KI(110)/As2Te3(001) by r2SCAN+rVV10 => separation work 0.226 J m⁻², closest atomic contact across the interface 3.31 angstrom, interfacial dipole energy -0.676 eV
TbHg(110)/LiTa3O8(110) by r2SCAN+rVV10 (remark: this method failed a lab check: work of separation) => separation work 1.65 J m⁻²
triclinic HfZrO4(101) [baddeleyite (-101)]/CdCN2(01-12) by r2SCAN+rVV10 => separation work 1.32 J m⁻², closest atomic contact across the interface 2.12 angstrom, interfacial dipole energy 0.174 eV
P-3m1 Ta2C(10-10) on Pbca HfO2(010) by r2SCAN+rVV10 (remark: this method failed a lab check: work of separation) => separation work 3.12 J m⁻²
CaNb2O6(100)/MgMoN2(10-10), lattice match 2 by r2SCAN+rVV10 => separation work 1.30 J m⁻², closest atomic contact across the interface 2.14 angstrom, interfacial dipole energy -2.94 eV
cubic ZnS(100)/BaSnF6(10-10) by r2SCAN+rVV10 => separation work 0.384 J m⁻², closest atomic contact across the interface 2.18 angstrom, interfacial dipole energy 0.507 eV
rock-salt NbN(100)/NaScO2(10-14) by r2SCAN+rVV10 (remark: this method failed a lab check: work of separation) => separation work 2.53 J m⁻²
CaGa4O7(100)/NiO(100) by r2SCAN+rVV10 => separation work 1.93 J m⁻², closest atomic contact across the interface 1.94 angstrom, interfacial dipole energy 1.39 eV
MgBr2(0001)/SnO2(110), lattice match 2 by r2SCAN+rVV10 => separation work 0.266 J m⁻², closest atomic contact across the interface 3.08 angstrom, interfacial dipole energy -0.179 eV
BaBiO3(10-1)/InP(110) by r2SCAN+rVV10 => separation work 1.86 J m⁻², closest atomic contact across the interface 1.53 angstrom, interfacial dipole energy 0.919 eV
In(101)/MoP(10-11), lattice match 2 by r2SCAN+rVV10 => separation work 2.35 J m⁻², closest atomic contact across the interface 2.78 angstrom, ΔΦ (film relative to the substrate) -0.427 eV
P63/mmc Co(10-10) on P-6m2 WC(10-10), fit 3 by r2SCAN+rVV10 => separation work 4.85 J m⁻², closest atomic contact across the interface 1.92 angstrom, ΔΦ (film relative to the substrate) -0.636 eV
BaZnO2(10-10)/NbO2(100) by r2SCAN+rVV10 => separation work 2.01 J m⁻², closest atomic contact across the interface 1.93 angstrom, interfacial dipole energy -1.18 eV
Pm-3m ErMg(110) on Fm-3m CeO2(110) by r2SCAN+rVV10 (remark: this method failed a lab check: work of separation) => separation work 2.89 J m⁻²
P4/nmm SrTiN2(001) on F-43m InP(100) by r2SCAN+rVV10 => separation work 0.794 J m⁻², closest atomic contact across the interface 2.12 angstrom, interfacial dipole energy -1.54 eV
GaP(110)/CsBr(110) by r2SCAN+rVV10 => separation work 0.283 J m⁻², closest atomic contact across the interface 2.52 angstrom, interfacial dipole energy 1.64 eV